{"formula": "Rh2TaY", "sg": "P4/mmm", "xc": "DFT-r2SCAN", "optical absorption per unit volume of a small spherical particle in water between 400 and 700 nm [μm²/μm³]": 14, "optical absorption per unit volume of a small spherical particle in water between 700 and 1350 nm [μm²/μm³]": 5.7}
{"formula": "Ca2Mn2Si2C", "sg": "C2/m", "xc": "DFT-r2SCAN", "abs(CQ) for Mn [MHz]": 16.2, "highest pure quadrupole resonance frequency of manganese [MHz]": 4.68, "zz component of the Si electric-field-gradient tensor in its principal axis system [×10²¹ V/m²]": 3.58, "asymmetry parameter η of the Si EFG tensor": 0.15, "zz component of the C electric-field-gradient tensor in its principal axis system [×10²¹ V/m²]": -3.59, "asymmetry parameter η of the C EFG tensor": 0.28}
{"formula": "LaSb4ScY2", "sg": "P2/m", "xc": "r2SCAN+rVV10", "ρλ along the worst axis [×10⁻¹⁶ Ω m²]": 98.1}
{"formula": "Ba2MgO6Rh", "sg": "Fm-3m", "xc": "DFT-r2SCAN", "bulk elastic modulus [GPa]": 130}
{"formula": "C17H14BrFO2S", "sg": "P-1", "xc": "r2SCAN+rVV10 shifted to the HSE06 gap", "energy at which direct absorption first reaches 1 per micrometre [eV]": 4.35, "computed optical absorption onset relative to Eg [eV]": 0.10, "energy at which direct absorption first reaches 10 per micrometre [eV]": 4.44, "coefficient of direct absorption for 589 nm light [per μm]": 0.00, "limiting efficiency of a 0.5-micrometre-thick solar cell based on the direct absorption spectrum [%]": 0.0}
{"formula": "YScRu2", "sg": "Fm-3m", "xc": "DFT-r2SCAN", "Im ε_inter at ħω = 0.5 eV": 100, "Im ε_inter at ħω = 0.75 eV": 31, "Im ε_inter at ħω = 1 eV": 11, "Im ε_inter at ħω = 1.25 eV": 8.0, "Im ε_inter at ħω = 1.5 eV": 6.8, "Im ε_inter at ħω = 2 eV": 11}
{"formula": "CuKTe3U", "sg": "Cmcm", "xc": "r2SCAN+rVV10", "centroid of the occupied U 5f PDOS (E_VBM = 0) [eV]": -0.51, "tellurium 5s occupation number per atom": 1.7, "centroid of the occupied Te 5s PDOS (E_VBM = 0) [eV]": -10.64, "tellurium 5p occupation number per atom": 4.5, "centroid of the occupied Te 5p PDOS (E_VBM = 0) [eV]": -2.22}
{"formula": "HgK2Sn", "sg": "Cmcm", "xc": "r2SCAN shifted to the HSE06 gap", "zero-frequency electronic refractive index": 3.65, "ε_inf": 13.3, "n(589 nm)": 4.30, "Δn (long-wavelength limit)": 0.862, "birefringence value (Δn) at λ = 589 nm": 3.193, "energy at which direct absorption first reaches 1 per micrometre [eV]": 0.55}